Q: What does PBEsol on r²SCAN+rVV10 geometries give for perovskite-type SrTiO3 with 1 Mg on the Ti sublattice and 1 vacancy on the O sublattice per 8 formula units (most stable configuration found, fully relaxed, P1 symmetry, pseudocubic a ≤ b ≤ c) (remark: not checked against measurements; its symmetry isn't settled)?
A: The mean Born effective charge of Mg along a is 1.91 e, the mean Born effective charge of Mg along b is 2.79 e, the mean Born effective charge of Mg along c is 2.79 e, the mean Born effective charge of O along a is -2.98 e, the mean Born effective charge of O along b is -3.01 e and the mean Born effective charge of O along c is -3.02 e.

Task: estimate the PBEsol on r²SCAN+rVV10 geometries result for MgO in the rock-salt structure ((111) film clamped to the lattice of TiN, space group R-3m, pseudocubic axes a ≤ b ≤ c) (remark: not checked against measurements; functionals give different space groups).
Answer: mean Born effective charge of Mg along a 1.97 e, mean Born effective charge of Mg along b 1.97 e, mean Born effective charge of Mg along c 1.97 e, mean Born effective charge of O along a -1.97 e, mean Born effective charge of O along b -1.97 e and mean Born effective charge of O along c -1.97 e